[PBEsol on r2SCAN+rVV10 geometries] Sc substituting for Al paired with an N vacancy at the 180° domain wall on (21-30) in wurtzite AlN, an IDB* with a kink every 2½ cells, whose step moves those kinks, charge +1, defect at (0.333, 0.667, 0) and (-0.333, 0.333, 0) of the non-polar parent's cell, one defect per 82 Å² of wall (remark: not checked against measurements; uncorrected for its images' field, which can attract the wall): binding energy between defect and domain wall, Eb > 0 for attraction = 0.318 eV, abs(E_domain 1 − E_domain 2) of the defect = 0.001 eV
[PBEsol on r2SCAN+rVV10 geometries] Zr substituting for Ga at the 180° domain wall on (21-30) in wurtzite GaN, an IDB* with a kink every 2½ cells, whose step moves those kinks, charge +1, one defect per 87 Å² of wall (remark: not checked against measurements; uncorrected for its images' field, which can attract the wall): binding energy between defect and domain wall, Eb > 0 for attraction = 0.151 eV, abs(E_domain 1 − E_domain 2) of the defect = 0.000 eV